Calculated properties

## WCu4 in I4/m, #87
LDA results
density of states within about 0.2 eV of the Fermi energy: 0.699 states/eV per atom

## Ti3TaN in Pm-3m, #221
r2SCAN results
density of states within about 0.2 eV of the Fermi energy: 0.521 states/eV per atom